First-principles data

| crystal | case | functional | remark | infrared intensity (per cell, field normal to the surface) [km/mol] |
|---|---|---|---|---|
| α-cristobalite SiO2(101) surface with 4.9 single silanol groups per nm² | band of the antisymmetric deformation of CH3 bonded to N (11 modes per cell) at the reacting site after the step Mg-O-H* + Hf(NMe2)4 → Mg-O-Hf(NMe2)3* + HNMe2 (earlier: MgCp2 binds at O-H and loses Cp as CpH, then H2O replaces the grafted group's Cp with OH, releasing CpH), in-plane cell area of 1.6 nm² | rev-vdW-DF2 | not checked against measurements; the product may have lower forms | 25 |